1. Y2Zr2O7 (Fd-3m): r2SCAN volume 13.1 Å³/atom
2. CaPtTeO6 (P312): r2SCAN electron Frohlich coupling 3.32, electron polaron binding 200 meV, electron polaron mass 5.4 m_e, hole Frohlich coupling 3.26, hole polaron binding 198 meV, hole polaron mass 5.5 m_e
3. Co3(BO3)2 kotoite, temp. 300 K: r2SCAN+U lattice thermal conductivity (a) 7.2 W/(m K), lattice thermal conductivity (b) 6.3 W/(m K), lattice thermal conductivity (c) 6.7 W/(m K)
4. Ba2ZnGeO (P21/m): r2SCAN+rVV10 isochoric specific heat at 298 K 0.277 J/(g K)